Relaxed structures from a DFT study of SiH2(NEt2)2 adsorbed on bare GaN(10-10)

They can include metastable forms and reference structures, such as a clean host or a free molecule. Learned potentials proposed many of the starting structures, and made any amorphous part.

A slab (C8Ga88H22N90Si), relaxed in r2SCAN+rVV10 with the first 88 atoms held:
209
Lattice="14.069 0 0 -4.8031 12.853 0 0 0 33" pbc="T T F"
N 3.445 1.013 5
N 9.403 2.182 5
N 1.293 3.35 5
N 7.251 4.519 5
N -0.86 5.687 5
N 5.099 6.856 5
N 11.057 8.024 5
N 2.946 9.193 5
N 8.905 10.361 5
N 0.794 11.529 5
N 6.753 12.698 5
Ga 12.874 1.059 5.248
Ga 4.763 2.227 5.248
Ga 10.721 3.396 5.248
Ga 2.611 4.564 5.248
Ga 8.569 5.732 5.248
Ga 0.458 6.901 5.248
Ga 6.417 8.069 5.248
Ga -1.694 9.238 5.248
Ga 4.264 10.406 5.248
Ga -3.846 11.575 5.248
Ga 2.112 12.743 5.248
Ga 10.024 0.594 5.796
Ga 1.913 1.762 5.796
Ga 7.872 2.93 5.796
Ga -0.239 4.099 5.796
Ga 5.719 5.267 5.796
Ga -2.392 6.436 5.796
Ga 3.567 7.604 5.796
Ga 9.525 8.773 5.796
Ga 1.415 9.941 5.796
Ga 7.373 11.11 5.796
Ga -0.738 12.278 5.796
N 0.483 0.445 5.881
N 6.441 1.613 5.881
N 12.4 2.782 5.881
N 4.289 3.95 5.881
N 10.247 5.119 5.881
N 2.137 6.287 5.881
N 8.095 7.455 5.881
N -0.016 8.624 5.881
N 5.943 9.793 5.881
N -2.168 10.961 5.881
N 3.791 12.129 5.881
N 10.475 1.009 7.729
N 2.364 2.178 7.729
N 8.323 3.346 7.729
N 0.212 4.514 7.729
N 6.17 5.683 7.729
N -1.94 6.851 7.729
N 4.018 8.02 7.729
N 9.976 9.188 7.729
N 1.866 10.357 7.729
N 7.824 11.525 7.729
N -0.287 12.694 7.729
Ga 5.942 1.153 7.779
Ga 11.9 2.322 7.779
Ga 3.789 3.49 7.779
Ga 9.748 4.659 7.779
Ga 1.637 5.827 7.779
Ga 7.595 6.995 7.779
Ga -0.515 8.164 7.779
Ga 5.443 9.332 7.779
Ga -2.667 10.501 7.779
Ga 3.291 11.669 7.779
Ga 9.249 12.838 7.779
N 7.502 0.431 8.649
Ga 2.98 0.585 8.622
N 13.46 1.599 8.649
Ga 8.939 1.754 8.622
N 5.35 2.768 8.649
Ga 0.828 2.922 8.622
N 11.308 3.936 8.649
Ga 6.787 4.091 8.622
N 3.197 5.104 8.649
Ga -1.324 5.259 8.622
N 9.156 6.273 8.649
Ga 4.634 6.428 8.622
N 1.045 7.441 8.649
Ga 10.592 7.596 8.622
N 7.003 8.61 8.649
Ga 2.482 8.765 8.622
N -1.107 9.778 8.649
Ga 8.44 9.933 8.622
N 4.851 10.947 8.649
Ga 0.33 11.101 8.622
N -3.26 12.115 8.649
Ga 6.288 12.27 8.622
N 3.453 1.005 10.483
Ga 12.992 1.165 10.505
N 9.408 2.186 10.476
Ga 4.881 2.333 10.504
N 1.297 3.35 10.48
Ga 10.841 3.51 10.505
N 7.256 4.512 10.486
Ga 2.733 4.674 10.509
N -0.858 5.687 10.481
Ga 8.686 5.845 10.508
N 5.101 6.857 10.482
Ga 0.579 7.014 10.509
N 11.056 8.025 10.479
Ga 6.536 8.183 10.511
N 2.94 9.2 10.483
Ga -1.575 9.349 10.507
N 8.902 10.364 10.481
Ga 4.379 10.515 10.505
N 0.795 11.529 10.475
Ga -3.724 11.684 10.509
N 6.743 12.704 10.486
Ga 2.223 12.845 10.492
Ga 1.892 1.732 11.345
Ga -0.264 4.073 11.345
Ga 5.696 5.241 11.346
Ga 3.538 7.585 11.346
Ga 7.343 11.089 11.347
N 0.46 0.425 11.4
Ga 9.992 0.591 11.374
N 6.436 1.587 11.399
N 12.377 2.76 11.395
Ga 7.867 2.901 11.373
N 4.271 3.926 11.404
N 10.223 5.101 11.4
N 2.117 6.266 11.402
Ga 11.652 6.416 11.35
N 8.072 7.438 11.405
N -0.041 8.601 11.394
Ga 9.501 8.752 11.352
N 5.915 9.777 11.406
Ga 1.369 9.925 11.376
N -2.195 10.937 11.396
N 3.762 12.124 11.403
Ga -0.758 12.232 11.376
N 2.381 2.196 13.247
N 0.231 4.532 13.245
N 6.192 5.702 13.25
N -1.914 6.882 13.245
N 4.043 8.037 13.248
N 10.006 9.212 13.248
N 1.879 10.371 13.237
N 7.843 11.545 13.247
N -0.269 12.701 13.234
Ga 0.014 0.004 13.331
N 10.468 1.029 13.257
Ga 5.918 1.183 13.253
Ga 11.921 2.337 13.31
N 8.341 3.337 13.253
Ga 3.811 3.51 13.333
Ga 9.761 4.681 13.322
Ga 1.659 5.854 13.333
Ga 7.621 7.023 13.337
Ga -0.49 8.232 13.329
Ga 5.469 9.357 13.34
Ga -2.602 10.523 13.336
Ga 3.321 11.643 13.262
Ga 2.864 0.464 13.863
Ga 0.7 2.805 13.87
Ga 6.671 3.977 13.864
Ga -1.449 5.155 13.861
Ga 4.509 6.313 13.873
Ga 10.474 7.487 13.875
Ga 2.356 8.656 13.864
Ga 8.328 9.823 13.874
Ga 6.168 12.166 13.869
N 13.449 1.593 14.128
Ga 8.921 1.737 14.147
N 5.354 2.754 14.125
N 11.304 3.934 14.111
N 3.193 5.098 14.135
N 9.154 6.27 14.137
N 1.038 7.442 14.125
N 7.004 8.615 14.138
N -1.079 9.808 14.135
N 4.84 10.955 14.136
N -3.262 12.109 14.133
N 7.465 0.394 14.154
Ga 0.297 11.066 14.161
Si 7.239 0.26 15.896
N 0.963 11.72 15.967
H 4.347 0.395 16.102
N 8.812 1.692 16.098
H 11.463 2.507 16.065
H 10.274 0.214 16.236
H 7.438 3.251 16.185
H 0.004 9.047 16.15
H 2.322 10.145 16.166
H -1.11 11.64 16.441
H 6.346 1.273 16.492
H 9.102 3.762 16.484
C -0.253 12.3 16.619
C 8.373 2.97 16.693
C 1.474 10.547 16.739
H 3.312 12.215 16.678
C 9.972 1.107 16.802
C 11.163 2.028 16.997
C 0.475 9.445 17.048
H 12.011 1.455 17.377
H 1.001 8.63 17.549
H 10.945 2.82 17.716
H -0.316 9.791 17.713
H 1.923 10.908 17.671
H 9.635 0.712 17.769
C -0.133 12.592 18.108
C 8.08 2.9 18.185
H 5.516 0.391 18.328
H 3.764 0.246 18.443
H 7.363 2.11 18.41
H 7.654 3.848 18.517
H -0.027 11.683 18.699
H 8.982 2.72 18.77

A slab (C8Ga88H22N90Si), relaxed in r2SCAN+rVV10 with the first 88 atoms held:
209
Lattice="14.069 0 0 -4.8031 12.853 0 0 0 33" pbc="T T F"
N 3.445 1.013 5
N 9.403 2.182 5
N 1.293 3.35 5
N 7.251 4.519 5
N -0.86 5.687 5
N 5.099 6.856 5
N 11.057 8.024 5
N 2.946 9.193 5
N 8.905 10.361 5
N 0.794 11.529 5
N 6.753 12.698 5
Ga 12.874 1.059 5.248
Ga 4.763 2.227 5.248
Ga 10.721 3.396 5.248
Ga 2.611 4.564 5.248
Ga 8.569 5.732 5.248
Ga 0.458 6.901 5.248
Ga 6.417 8.069 5.248
Ga -1.694 9.238 5.248
Ga 4.264 10.406 5.248
Ga -3.846 11.575 5.248
Ga 2.112 12.743 5.248
Ga 10.024 0.594 5.796
Ga 1.913 1.762 5.796
Ga 7.872 2.93 5.796
Ga -0.239 4.099 5.796
Ga 5.719 5.267 5.796
Ga -2.392 6.436 5.796
Ga 3.567 7.604 5.796
Ga 9.525 8.773 5.796
Ga 1.415 9.941 5.796
Ga 7.373 11.11 5.796
Ga -0.738 12.278 5.796
N 0.483 0.445 5.881
N 6.441 1.613 5.881
N 12.4 2.782 5.881
N 4.289 3.95 5.881
N 10.247 5.119 5.881
N 2.137 6.287 5.881
N 8.095 7.455 5.881
N -0.016 8.624 5.881
N 5.943 9.793 5.881
N -2.168 10.961 5.881
N 3.791 12.129 5.881
N 10.475 1.009 7.729
N 2.364 2.178 7.729
N 8.323 3.346 7.729
N 0.212 4.514 7.729
N 6.17 5.683 7.729
N -1.94 6.851 7.729
N 4.018 8.02 7.729
N 9.976 9.188 7.729
N 1.866 10.357 7.729
N 7.824 11.525 7.729
N -0.287 12.694 7.729
Ga 5.942 1.153 7.779
Ga 11.9 2.322 7.779
Ga 3.789 3.49 7.779
Ga 9.748 4.659 7.779
Ga 1.637 5.827 7.779
Ga 7.595 6.995 7.779
Ga -0.515 8.164 7.779
Ga 5.443 9.332 7.779
Ga -2.667 10.501 7.779
Ga 3.291 11.669 7.779
Ga 9.249 12.838 7.779
N 7.502 0.431 8.649
Ga 2.98 0.585 8.622
N 13.46 1.599 8.649
Ga 8.939 1.754 8.622
N 5.35 2.768 8.649
Ga 0.828 2.922 8.622
N 11.308 3.936 8.649
Ga 6.787 4.091 8.622
N 3.197 5.104 8.649
Ga -1.324 5.259 8.622
N 9.156 6.273 8.649
Ga 4.634 6.428 8.622
N 1.045 7.441 8.649
Ga 10.592 7.596 8.622
N 7.003 8.61 8.649
Ga 2.482 8.765 8.622
N -1.107 9.778 8.649
Ga 8.44 9.933 8.622
N 4.851 10.947 8.649
Ga 0.33 11.101 8.622
N -3.26 12.115 8.649
Ga 6.288 12.27 8.622
Ga 7.035 0 10.508
N 3.444 1.015 10.482
Ga 12.987 1.169 10.507
N 9.406 2.182 10.47
Ga 4.888 2.333 10.511
N 1.283 3.355 10.486
Ga 10.833 3.496 10.491
N 7.259 4.51 10.48
Ga 2.729 4.669 10.504
N -0.854 5.691 10.476
Ga 8.687 5.838 10.502
N 5.103 6.856 10.479
Ga 0.578 7.016 10.504
N 11.063 8.017 10.487
Ga 6.539 8.179 10.507
N 2.948 9.194 10.481
Ga -1.576 9.351 10.508
N 8.908 10.363 10.482
Ga 4.384 10.523 10.512
N 0.793 11.529 10.479
Ga -3.726 11.689 10.511
N 6.744 12.707 10.486
Ga 1.884 1.74 11.345
Ga 5.697 5.237 11.34
Ga 3.541 7.578 11.343
Ga 9.502 8.746 11.346
Ga 7.345 11.091 11.345
N 0.455 0.43 11.407
Ga 9.976 0.582 11.379
N 6.417 1.584 11.403
N 12.37 2.778 11.409
Ga 7.853 2.881 11.369
N 4.267 3.929 11.398
Ga -0.271 4.096 11.372
N 10.244 5.093 11.396
N 2.115 6.265 11.393
Ga -2.394 6.407 11.373
N 8.078 7.431 11.402
N -0.039 8.606 11.402
N 5.925 9.771 11.397
Ga 1.39 9.922 11.353
N -2.19 10.944 11.407
N 3.762 12.11 11.402
Ga -0.759 12.257 11.354
N 10.482 1.032 13.24
N 2.384 2.194 13.246
N 8.341 3.349 13.215
Ga 9.723 4.687 13.244
N 6.188 5.701 13.242
N 4.035 8.032 13.242
N 1.89 10.387 13.25
N 7.849 11.544 13.249
Ga 0.009 0.011 13.34
Ga 11.925 2.301 13.27
Ga 3.822 3.505 13.328
N 0.208 4.532 13.252
Ga 1.66 5.842 13.307
N -1.921 6.84 13.257
Ga 7.617 7.015 13.33
Ga -0.501 8.185 13.325
N 9.996 9.206 13.251
Ga 5.462 9.355 13.324
Ga -2.643 10.527 13.338
Ga 3.317 11.738 13.346
N -0.252 12.716 13.252
Ga 6.016 1.171 13.351
Ga 6.671 3.967 13.846
Ga 2.872 0.474 13.873
Ga 0.71 2.817 13.866
Ga 4.506 6.307 13.866
Ga 10.477 7.48 13.864
Ga 2.358 8.659 13.862
Ga 8.312 9.818 13.872
Ga 0.209 10.989 13.879
Ga 6.16 12.164 13.854
N 13.447 1.61 14.141
N 5.348 2.761 14.132
N 3.187 5.095 14.125
Ga -1.335 5.239 14.146
N 9.159 6.256 14.123
N 1.041 7.437 14.115
N 6.997 8.602 14.132
N -1.112 9.773 14.14
N 4.846 10.938 14.114
N -3.259 12.121 14.138
N 7.538 0.459 14.177
Ga 8.905 1.727 14.171
N 11.267 3.908 14.168
H 8.221 4.229 15.804
Si 11.028 3.811 15.913
N 9.461 2.54 15.974
H 1.266 5.902 16.042
H 5.367 12.491 15.985
H 11.559 0.801 16.076
H 7.345 2.702 16.127
N -1.416 5.179 16.099
H -0.006 3.651 16.215
H 11.341 6.791 16.205
C 8.23 3.299 16.389
H 10.201 4.871 16.518
H -1.045 7.234 16.49
C 10.68 0.397 16.589
H 11.839 2.88 16.729
C -1.802 6.471 16.705
C -0.268 4.552 16.786
C 9.695 1.48 16.996
C 0.955 5.431 16.974
H 8.734 1.008 17.229
H 1.786 4.829 17.344
H 6.237 12.727 17.477
H 0.77 6.228 17.697
H -0.608 4.165 17.755
H 10.052 1.96 17.913
C 8.115 3.688 17.859
H 7.246 4.339 17.971
H 8.988 4.237 18.21
C -2.082 6.406 18.199
H 11.242 5.643 18.43
H 7.962 2.824 18.504
H -2.468 7.368 18.539
H -1.182 6.189 18.774

A slab (C8Ga88H22N90Si), relaxed in r2SCAN+rVV10 with the first 88 atoms held:
209
Lattice="14.069 0 0 -4.8031 12.853 0 0 0 33" pbc="T T F"
N 3.445 1.013 5
N 9.403 2.182 5
N 1.293 3.35 5
N 7.251 4.519 5
N -0.86 5.687 5
N 5.099 6.856 5
N 11.057 8.024 5
N 2.946 9.193 5
N 8.905 10.361 5
N 0.794 11.529 5
N 6.753 12.698 5
Ga 12.874 1.059 5.248
Ga 4.763 2.227 5.248
Ga 10.721 3.396 5.248
Ga 2.611 4.564 5.248
Ga 8.569 5.732 5.248
Ga 0.458 6.901 5.248
Ga 6.417 8.069 5.248
Ga -1.694 9.238 5.248
Ga 4.264 10.406 5.248
Ga -3.846 11.575 5.248
Ga 2.112 12.743 5.248
Ga 10.024 0.594 5.796
Ga 1.913 1.762 5.796
Ga 7.872 2.93 5.796
Ga -0.239 4.099 5.796
Ga 5.719 5.267 5.796
Ga -2.392 6.436 5.796
Ga 3.567 7.604 5.796
Ga 9.525 8.773 5.796
Ga 1.415 9.941 5.796
Ga 7.373 11.11 5.796
Ga -0.738 12.278 5.796
N 0.483 0.445 5.881
N 6.441 1.613 5.881
N 12.4 2.782 5.881
N 4.289 3.95 5.881
N 10.247 5.119 5.881
N 2.137 6.287 5.881
N 8.095 7.455 5.881
N -0.016 8.624 5.881
N 5.943 9.793 5.881
N -2.168 10.961 5.881
N 3.791 12.129 5.881
N 10.475 1.009 7.729
N 2.364 2.178 7.729
N 8.323 3.346 7.729
N 0.212 4.514 7.729
N 6.17 5.683 7.729
N -1.94 6.851 7.729
N 4.018 8.02 7.729
N 9.976 9.188 7.729
N 1.866 10.357 7.729
N 7.824 11.525 7.729
N -0.287 12.694 7.729
Ga 5.942 1.153 7.779
Ga 11.9 2.322 7.779
Ga 3.789 3.49 7.779
Ga 9.748 4.659 7.779
Ga 1.637 5.827 7.779
Ga 7.595 6.995 7.779
Ga -0.515 8.164 7.779
Ga 5.443 9.332 7.779
Ga -2.667 10.501 7.779
Ga 3.291 11.669 7.779
Ga 9.249 12.838 7.779
N 7.502 0.431 8.649
Ga 2.98 0.585 8.622
N 13.46 1.599 8.649
Ga 8.939 1.754 8.622
N 5.35 2.768 8.649
Ga 0.828 2.922 8.622
N 11.308 3.936 8.649
Ga 6.787 4.091 8.622
N 3.197 5.104 8.649
Ga -1.324 5.259 8.622
N 9.156 6.273 8.649
Ga 4.634 6.428 8.622
N 1.045 7.441 8.649
Ga 10.592 7.596 8.622
N 7.003 8.61 8.649
Ga 2.482 8.765 8.622
N -1.107 9.778 8.649
Ga 8.44 9.933 8.622
N 4.851 10.947 8.649
Ga 0.33 11.101 8.622
N -3.26 12.115 8.649
Ga 6.288 12.27 8.622
Ga 7.038 0.003 10.509
N 3.444 1.015 10.477
Ga 12.99 1.175 10.51
N 9.395 2.191 10.481
Ga 4.885 2.339 10.509
N 1.29 3.354 10.478
Ga 10.829 3.508 10.512
N 7.251 4.517 10.473
Ga 2.736 4.674 10.508
N -0.87 5.694 10.487
Ga 8.677 5.83 10.495
N 5.111 6.842 10.485
Ga 0.58 7.006 10.503
N 11.063 8.028 10.477
Ga 6.536 8.17 10.508
N 2.955 9.189 10.481
Ga -1.573 9.353 10.502
N 8.909 10.354 10.487
Ga 4.388 10.516 10.508
N 0.799 11.527 10.479
Ga -3.731 11.69 10.505
N 6.753 12.703 10.48
Ga 9.992 0.579 11.347
Ga 1.889 1.742 11.348
Ga -0.269 4.076 11.342
Ga 3.552 7.571 11.347
Ga 1.396 9.916 11.343
Ga 7.346 11.088 11.341
Ga -0.759 12.26 11.345
N 0.458 0.429 11.402
N 6.416 1.585 11.39
N 12.369 2.769 11.408
Ga 7.822 2.916 11.385
N 4.261 3.926 11.392
N 10.21 5.119 11.428
Ga 5.706 5.215 11.392
N 2.115 6.269 11.399
Ga 11.643 6.428 11.366
N 8.093 7.422 11.416
N -0.034 8.605 11.39
Ga 9.519 8.741 11.365
N 5.928 9.768 11.402
N -2.19 10.945 11.392
N 3.774 12.106 11.401
N 10.495 1.03 13.25
N 2.383 2.2 13.239
N 8.318 3.362 13.231
N 0.234 4.536 13.241
N 6.196 5.668 13.248
N 10.009 9.196 13.248
N 1.89 10.368 13.245
N 7.847 11.559 13.242
N -0.264 12.71 13.237
Ga 0.013 0.024 13.334
Ga 5.965 1.209 13.329
Ga 11.918 2.349 13.34
Ga 3.85 3.505 13.33
Ga 9.748 4.63 13.295
Ga 1.673 5.848 13.329
N -1.931 6.873 13.251
Ga 7.564 7.012 13.272
N 4.046 8.031 13.254
Ga -0.477 8.185 13.297
Ga 5.468 9.355 13.329
Ga -2.641 10.544 13.307
Ga 3.317 11.696 13.334
Ga 8.334 9.84 13.837
Ga 2.871 0.486 13.877
Ga 8.802 1.656 13.864
Ga 0.714 2.814 13.872
Ga -1.44 5.15 13.855
Ga 4.528 6.29 13.868
Ga 2.366 8.644 13.871
Ga 0.211 10.993 13.86
Ga 6.161 12.162 13.873
N 7.497 0.426 14.122
N 13.455 1.61 14.141
N 5.344 2.759 14.122
N 11.295 3.956 14.135
N 3.194 5.094 14.127
N 1.038 7.437 14.13
Ga 10.607 7.605 14.099
N 7.029 8.615 14.104
N -1.113 9.773 14.108
N 4.853 10.939 14.138
N -3.258 12.12 14.137
N 9.126 6.286 14.235
Ga 6.721 4.008 14.272
H 7.301 4.422 15.659
H 6.442 7.001 15.68
Si 9.207 6.208 15.972
H -0.953 8.481 16.016
N 10.529 7.539 16.143
H 9.13 9.091 16.163
H -2.003 6.127 16.299
H -3.259 9.622 16.315
H 9.938 5.021 16.456
C 10.088 8.872 16.654
C 6.546 6.893 16.76
C -2.326 7.021 16.848
N 7.923 6.515 17.047
C -1.181 8.003 16.969
H 6.73 9.03 16.981
H 5.872 6.087 17.077
H 5.084 8.429 17.157
H -0.29 7.47 17.305
C 6.131 8.215 17.389
H -1.395 8.792 17.691
H 11.441 6.656 17.836
H 8.161 3.841 17.927
C 9.874 8.976 18.154
H 6.557 4.442 18.325
C 8.121 5.955 18.394
H 9.6 10.005 18.392
H 6.234 8.206 18.476
H 9.068 8.326 18.486
C 7.615 4.529 18.571
H 9.189 5.988 18.636
H 10.776 8.738 18.718
H 7.637 6.619 19.118
H 7.747 4.214 19.609
